First-principles data

When As2TeSeS in Cc is calculated with optB86b-vdW, the volume is 28.8 Å³/atom.

When Ca1 Ge2 Mg1 in P21/m is calculated with r²SCAN, the density is 3.79 g/cm³, the energy above competing phases is 89 meV/atom, the cohesive energy is 3.33 eV/atom and the states at Fermi level is 0.20 per eV per atom.

We ran r²SCAN on Sr2Sc2Se5 in P-1 and found that its volume is 26.5 Å³/atom.

When Ag1 Bi2 Ga1 O5 in Pc is calculated with r2SCAN+rVV10, the formation energy is -1.33 eV/atom.